Calculated properties

Within DFT (PBEsol), NbW6CN6 in P3m1 is found to have a bulk modulus B<sub>0</sub> of 397 GPa.
Within HISS, the (100) surface plane of RbSrCl3 in Pnma, #62 (slab thickness = 7.9 Å) is found to have a calculated minimum direct energy gap of 6.486 eV.
ZnAg<sub>6</sub>Ca<sub>2</sub> (0001) in No. 164 (12.1 Å thick film) was studied in HSE06 hybrid DFT, where its calculated energy gap equals 0.00 eV.
PbClI (100) in No. 129 (11.8 Å thick film) was studied in DFT-LDA, where its CBM depth below vacuum equals 4.32 eV.
Within HSE06 hybrid DFT, Ga<sub>2</sub>Ni<sub>4</sub>Y<sub>2</sub>Sr (110) in No. 12 (7.6 Å thick film) is found to have a calculated energy gap of 0.00 eV.
Within DFT (PBEsol), the point defect H<sub>i</sub><sup>0</sup> in Ga<sub>9</sub>Co<sub>2</sub>Ba in No. 191 (24 atoms/cell) is found to have a mean density of states in a window of roughly ±0.4 eV centred on E<sub>F</sub> of 0.229 states/eV per atom.
The (100) surface of In5AsSb4 in I-4 (10.2 Å film) was studied in r²SCAN+D4 (remark: doubtful: the cells may differ in a second way, such as a distortion that only some of them made, so their differences needn't come from the stated change), where its surface energy equals 0.69 J/m².
The point defect V<sub>Si</sub><sup>0</sup> (site 2 of 3) in Ni<sub>2</sub>NbTiSi<sub>4</sub> in No. 99 (32 atoms/cell) was studied in r2SCAN meta-GGA, where its mean density of states in a window of roughly ±0.4 eV centred on E<sub>F</sub> equals 0.599 states/eV per atom.
Within r2SCAN meta-GGA, the (11-20) surface of LiZrSe2 in P-3m1 (11.0 Å film) is found to have a mean density of states in a window of roughly ±0.2 eV centred on E<sub>F</sub> of 0.375 states/eV per atom.
PtCaSi (010) in No. 62 (6.5 Å thick film) was studied in r²SCAN+SOC, where its mean density of states in a window of roughly ±0.2 eV centred on E<sub>F</sub> equals 0.431 states/eV per atom.
Within DFT (PBEsol), GaCr<sub>3</sub>C in No. 63 is found to have a mean density of states in a window of roughly ±0.4 eV centred on E<sub>F</sub> of 0.989 states/eV per atom, a spin polarization around the Fermi energy of 3.08 % and a max. atomic spin moment m<sub>s</sub> of 0.381 μ_B.
Ni<sub>4</sub>Pt<sub>4</sub>Co<sub>5</sub> in No. 87 was studied in DFT (PBEsol), where its magnetization M equals 1.00 Bohr magnetons per atom.
Within HISS, MnCu<sub>2</sub>SiS<sub>4</sub> (100) in No. 121 (10.6 Å thick film) (remark: doubtful: it includes the strain energy of another functional's geometry) is found to have a surface energy of 1.22 J/m².
ZnCuSrGe<sub>2</sub> in No. 129 was studied in MACE-MPA-0 (machine-learned potential), where its elastic stiffness constant C<sub>44</sub> equals 17.57 GPa, its ν<sub>H</sub> equals 0.329, its longitudinal wave velocity of the polycrystalline aggregate equals 3.871 km/s, its speed of sound (shear waves, polycrystal) equals 1.955 km/s and its θ<sub>D</sub> from elastic constants equals 239.8 K.
The point defect P<sub>Ga</sub><sup>0</sup> in GaIn<sub>3</sub>P<sub>3</sub>Sb in No. 38 (32 atoms/cell) was studied in r²SCAN+D3(BJ) (remark: doubtful), where its net spin magnetisation per cell equals 0.111 μ_B and its max. atomic spin moment m<sub>s</sub> equals 0.022 μ_B.
The (10-10) surface of TaWGe in P-62m (18.3 Å film) was studied in HSE06 hybrid DFT, where its mean density of states in a window of roughly ±0.2 eV centred on E<sub>F</sub> equals 0.341 states/eV per atom.
A neutral Li-on-Ca antisite in LiCa2NSe in P4/mmm (40-atom cell) was studied in HSE06 hybrid DFT (remark: doubtful), where its net spin magnetisation per cell equals 0.249 μ_B and its max. atomic spin moment m<sub>s</sub> equals 0.077 μ_B.
Within vdW-DF-C09, GdFeO3-type TiLaO<sub>3</sub> (remark: doubtful: the cells may be in different spin or electronic states, so their differences needn't come from the stated change) is found to have a mean density of states in a window of roughly ±0.4 eV centred on E<sub>F</sub> of 0.474 states/eV per atom.
Within HSE06 hybrid DFT, the point defect V<sub>Y</sub><sup>0</sup> in SnAl<sub>3</sub>IrY<sub>3</sub>Ge in No. 143 (relative to the pure elements, supercell of 27 atoms) (remark: doubtful: it includes the strain energy of another functional's geometry) is found to have a defect formation enthalpy ΔH<sub>f</sub> of 3.23 eV.
Within HSE06 hybrid DFT, a neutral Zn vacancy in SrIr2Zn in R-3m (32-atom cell, from the pure elements) (remark: doubtful: it includes the strain energy of another functional's geometry) is found to have a defect formation enthalpy ΔH<sub>f</sub> of 2.60 eV.
AgRbS<sub>3</sub> in No. 15 was studied in DFT (PBEsol), where its cell volume per atom equals 25.7 Å^3/atom.
Within PET-OMat-S (machine-learned potential), the point defect Ca<sub>Mg</sub> in MgSiO<sub>3</sub> ilmenite (1 out of 8) is found to have an energy of substitution of 0.22 eV.
The point defect V<sub>Ti</sub><sup>0</sup> in Co<sub>2</sub>IrTi in No. 123 (32 atoms/cell) was studied in DFT (PBEsol), where its mean density of states in a window of roughly ±0.4 eV centred on E<sub>F</sub> equals 1.298 states/eV per atom.
Na3PuO4 in Fmmm was studied in HSE06 hybrid DFT, where its calculated widest DOS gap near the Fermi level E<sub>F</sub> equals 2.465 eV, its calculated E<sub>gap</sub> (HOMO-LUMO) equals 2.465 eV and its max. atomic spin moment m<sub>s</sub> equals 2.641 μ_B.
A (110) film of MgC<sub>2</sub> (approx. thickness 14 Å, Ge instead of the outermost C) was studied in HSE06 hybrid DFT, where its CBM depth below vacuum equals 3.54 eV.
Within r²SCAN+SOC, a neutral N vacancy in Ti3Ga2N in P4132 (24-atom cell, from the pure elements) is found to have a defect formation enthalpy ΔH<sub>f</sub> of 4.39 eV.
PdTiGe (11-20) in No. 186 (6.3 Å thick film) was studied in DFT (PBEsol), where its surface energy equals 1.95 J/m².
full-Heusler Co<sub>2</sub>CrGe was studied in DFT (PBEsol), where its calculated energy gap equals 0.00 eV.
Within BLYP, Mg2Ni3In3 in P63/mcm is found to have a mean density of states in a window of roughly ±0.4 eV centred on E<sub>F</sub> of 0.374 states/eV per atom.
Within r2SCAN meta-GGA, a neutral Te vacancy (site 1 of 2) in Sc4SbTe3 in I4/mmm (32-atom cell) is found to have a mean density of states in a window of roughly ±0.4 eV centred on E<sub>F</sub> of 0.652 states/eV per atom.
The (100) surface of Sc3AuO6 in P-1 (6.4 Å film) was studied in HSE06 hybrid DFT, where its calculated minimum direct energy gap equals 3.951 eV.
Within v2-sregTM, the (10-10) surface of WMoC in P-3m1 (7.9 Å film) is found to have a calculated energy gap of 0.00 eV.